{"formula": "ZrSiO4", "sg": "I41/amd", "case": "C_Si", "xc": "HSE06 hybrid DFT", "remark": "the carriers may be the host's own; a charge may not be stable; the host's gap may be too narrow", "trap level E_t − E_v (2+/+) [eV]": 0.74, "trap depth E_c − E_t (2+/+) [eV]": 5.72}
{"formula": "luzonite Ga3AlAs4", "case": "Re_Al, ordered phase of the alloy", "xc": "G₀W₀@r2SCAN + r2SCAN relaxation energies", "remark": "spin-orbit coupling matters here, and is left out; less sure for a partly filled d or f shell; a charge may not be stable; not converged with the cell's size; not checked against measurements", "trap level E_t − E_v (0/−) [eV]": 1.76}
{"formula": "Co atom dissolved interstitially in amorphous ZrSiO4", "case": "averaged over the lowest-energy site in each cell", "xc": "PBEsol on r2SCAN geometries", "remark": "not checked against measurements; a learned potential made the glass; this method may prefer other sites; an electronic state is unsure", "trap level E_t − E_v (0/−) [eV]": 3.48}
{"formula": "wurtzite BeO", "case": "Se_O", "xc": "r2SCAN with HSE06 band edges", "remark": "the host's gap may be too narrow", "trap level E_t − E_v (2+/+) [eV]": 1.77, "trap depth E_c − E_t (2+/+) [eV]": 7.79, "trap level E_t − E_v (+/0) [eV]": 2.42, "trap depth E_c − E_t (+/0) [eV]": 7.14}
{"formula": "zinc-blende CdTe", "case": "Mg_i", "xc": "r2SCAN+rVV10 with HSE06 band edges + a hydrogenic model with r2SCAN's band mass", "remark": "a lower state may be missing; spin-orbit coupling matters here, and is left out", "trap level E_t − E_v (2+/+) [eV]": 1.52, "trap depth E_c − E_t (2+/+) [eV]": 0.05, "trap level E_t − E_v (+/0) [eV]": 1.56, "trap depth E_c − E_t (+/0) [eV]": 0.01}
{"formula": "cubic La2O3", "sg": "Ia-3", "case": "interstitial W", "xc": "r2SCAN with HSE06 band edges", "remark": "a lower state may be missing; spin-orbit coupling matters here, and is left out; less sure for a partly filled d or f shell; r2SCAN misplaces the host's 4f levels; the host's gap may be too narrow", "trap level E_t − E_v (+/0) [eV]": 3.80, "trap depth E_c − E_t (+/0) [eV]": 1.12}
{"formula": "cubic BAs", "case": "Ge_B, energetically preferred configuration in each charge state", "xc": "HSE06 hybrid DFT", "remark": "one charge would lose its carrier to a band; not checked against measurements", "trap level E_t − E_v (+/0) [eV]": 1.83, "linear pressure coefficient of ε(+1/0) − E_VBM [meV/GPa]": -4, "linear pressure coefficient of E_CBM − ε(+1/0) [meV/GPa]": -2}
{"formula": "Al7BN8", "sg": "Cm", "case": "Au_B, ordered phase of the alloy", "xc": "G₀W₀@r2SCAN + r2SCAN relaxation energies", "remark": "spin-orbit coupling matters here, and is left out; less sure for a partly filled d or f shell; a lower state may be missing; the host's gap may be too narrow; not converged with the cell's size; not checked against measurements", "trap level E_t − E_v (0/−) [eV]": 1.81}